the reaction CH2C* + O* → CHC* + OH* on Ru(10-11) by harmonic transition-state theory on RPBE//rev-vdW-DF2 -> lg(k_f/s⁻¹) at 200 °C, site-normalised, unit coverages -0.3, lg(k_f/s⁻¹) at 300 °C, site-normalised, unit coverages 2.1, lg(k_f/s⁻¹) at 400 °C, site-normalised, unit coverages 3.7, log10 of the reverse rate constant in s⁻¹ at 300 °C, per site at unit coverages 5.0
CH3CH(a) → CH2CH(a) + H(a) on the Mo(111) facet by harmonic transition-state theory on rev-vdW-DF2 (remark: this method missed its lab check on barriers) -> log10 k_fwd (s⁻¹) at 200 °C 10.7, log10 k_fwd (s⁻¹) at 300 °C 10.9, log10 k_fwd (s⁻¹) at 400 °C 11.1, log10 of the reverse rate constant in s⁻¹ at 300 °C, per site at unit coverages 7.0
Ir(CH2CHCHCH2)* + O* → Ir* + CH2CHCHCH2O* on Ir(211) by harmonic transition-state theory on RPBE//rev-vdW-DF2 (remark: the saddle is only one stage's, and another may be higher; a much lower path may exist; DFT didn't follow the whole path) -> lg(k_f/s⁻¹) at 200 °C, site-normalised, unit coverages -20.3, lg(k_f/s⁻¹) at 300 °C, site-normalised, unit coverages -14.6, lg(k_f/s⁻¹) at 400 °C, site-normalised, unit coverages -10.6, log10 of the reverse rate constant in s⁻¹ at 300 °C, per site at unit coverages -7.2
OH(a) → H(a) + O(a) dissociation step on the Rh(111) facet by harmonic transition-state theory on rev-vdW-DF2 (remark: this method missed its lab check on barriers) -> log10 k_fwd (s⁻¹) at 200 °C 4.3, log10 k_fwd (s⁻¹) at 300 °C 5.8, log10 k_fwd (s⁻¹) at 400 °C 6.9, log10 of the reverse rate constant in s⁻¹ at 300 °C, per site at unit coverages 2.9
reaction Ti(N(CH3)2)2(HCl)NCl* → Ti(N(CH3)2)2NCl* + HCl* on N/Ti-terminated TiN(100) by harmonic transition-state theory on r2SCAN+rVV10//rev-vdW-DF2 (remark: the same calculation in rev-vdW-DF2 missed its lab check on barriers; the barrier may be far too high, as the path may not begin at the reactant's lowest pose; a reactant or product has no intact minimum) -> log10 k_fwd (s⁻¹) at 200 °C 4.2, log10 k_fwd (s⁻¹) at 300 °C 5.9, log10 k_fwd (s⁻¹) at 400 °C 7.1
cyclo[CH(SiH2)CHCHCHCH]* → Cp* + SiH2* (* = adsorbed) on Si-terminated tetragonal MoSi2(112) by harmonic transition-state theory on r2SCAN+rVV10//rev-vdW-DF2 (remark: the same calculation in rev-vdW-DF2 missed its lab check on barriers; the surface itself rearranges; no saddle, as the path falls straight to the products) -> log10 k_fwd (s⁻¹) at 200 °C 3.9, log10 k_fwd (s⁻¹) at 300 °C 5.9, log10 k_fwd (s⁻¹) at 400 °C 7.3, log10 of the reverse rate constant in s⁻¹ at 300 °C, per site at unit coverages 7.1